At the r²SCAN ΔSCF on r²SCAN+rVV10 geometries level, a surface O atom (bonded to H and Hf, and to Cu of the adsorbate; 0.1 Å above the adsorbate-free surface's top heavy atom) beside the adsorbed product of the step O-H* + Cu(hfac)(vtms) → O-Cu(vtms)* + Hhfac (vtms = vinyltrimethylsilane) on hydroxylated monoclinic HfO2 (-111) facet with 2.3 terminal OH and 2.3 μ-OH groups per nm² (coverage 0.76 × 10¹⁴ cm⁻²) (remark: its lab check passed, but had no case like this; the product may have lower forms) shows an O 1s binding energy (referenced to the vacuum level of the adsorbate-free surface, calibrated to one measured line) of 536.57 eV, an O 1s relative binding energy (substrate line set to zero) of 1.36 eV, an O 1s BE shift from the substrate line (initial-state part only) of 0.41 eV and a final-state term of ΔEB(O 1s) relative to the substrate peak of 0.95 eV. According to r²SCAN ΔSCF on r²SCAN+rVV10 geometries, an O atom (in ClHOSb; bonded to H and Sb; accepting an H bond from O, donating an H bond to O) of the adsorbed product of the step O-SbCl2* + H2O → O-SbCl(OH)* + HCl (earlier: SbCl3 binds at O-H and loses Cl as HCl) on OH-terminated α-cristobalite SiO2(101) bearing 4.9 single Si–OH groups per square nanometer (coverage 0.61 × 10¹⁴ cm⁻²) (remark: its lab check passed, but had no case like this; the product may have lower forms; less sure, as electrons probably drifted into a level that the hole pulls down) has an O 1s binding energy (referenced to the vacuum level of the adsorbate-free surface, calibrated to one measured line) of 537.91 eV, an O 1s relative binding energy (substrate line set to zero) of -0.06 eV and a final-state term of ΔEB(O 1s) relative to the substrate peak of -0.27 eV.